First-principles data

Zr2GeN4 [#55] by DFT (r2SCAN) -> density 6.64 g/cm³, energy above competing phases 153 meV/atom, cohesive energy 6.02 eV/atom